DFT results

wurtzite GaN (space group P63mc), B on Ga's site next to In on Ga's site
functional: r²SCAN
binding energy of the complex for (B(Ga)-In(Ga))[1+] formed from B(Ga)[1+] + In(Ga)[0] (positive = bound): 0.23 eV
binding energy of the complex for (B(Ga)-In(Ga))[0] formed from B(Ga)[0] + In(Ga)[0] (positive = bound): 0.16 eV

BaTiO3 (space group Amm2), barium-site vacancy, at the allowed chemical potentials that minimize its formation energy
functional: r2SCAN with HSE06 band edges
remark: By its imaginary polar vibration the perfect crystal would distort at 0 K, and these numbers are for the undistorted form
E_form (E_F at midgap): 1.75 eV

Ti3ZnN (space group Pm-3m), dilute-limit Cu incorporation
functional: r²SCAN
remark: it replaces Zn
solution energy referenced to the solute chemical potential at saturation: 0.23 eV
solute-induced volume change: -1.3 Å³ per solute atom

Ba3Al2F12 (space group Pnnm), oxygen atom occupying a fluorine lattice site, 4f position, fractional coordinates 0, 0.5, 0.37
functional: r2SCAN with HSE06 band edges
ZPL energy for electron capture by the 0 charge state: 6.07 eV
reorganisation energy λ for electron capture by a centre of charge 0: 2.03 eV
average vibrational quantum for electron capture by a centre of charge 0: 63 meV
lower-bound Huang-Rhys factor for capture of an electron by the defect with charge 0: 32.3
classical CC-diagram barrier to nonradiative electron trapping by a defect of charge 0: 2.01 eV
free-to-bound emission peak (radiative electron capture, initial q = 0): 4.04 eV